harmonic transition-state theory on rev-vdW-DF2 gives CH3NC(CH3)NCH* + O* -> CH3NC(CH3)NC* + OH* on Co (0001) (remark: this method missed its lab check on barriers) a common logarithm of the rate constant of the forward reaction in s⁻¹ per site, at 200 °C and unit coverages of 0.6, a common logarithm of the rate constant of the forward reaction in s⁻¹ per site, at 300 °C and unit coverages of 2.8, a common logarithm of the rate constant of the forward reaction in s⁻¹ per site, at 400 °C and unit coverages of 4.4 and a log10 of the site-normalized backward rate constant in s⁻¹ at unit coverages, 300 °C of 3.3.
harmonic transition-state theory on RPBE//rev-vdW-DF2 predicts that the reaction CHC(O)CHCC* + O* → CCCHC(C)O* + OH* on Rh(100) has a common logarithm of the rate constant of the forward reaction in s⁻¹ per site, at 200 °C and unit coverages of 7.5, a common logarithm of the rate constant of the forward reaction in s⁻¹ per site, at 300 °C and unit coverages of 8.5, a common logarithm of the rate constant of the forward reaction in s⁻¹ per site, at 400 °C and unit coverages of 9.2 and a log10 of the site-normalized backward rate constant in s⁻¹ at unit coverages, 300 °C of 4.8.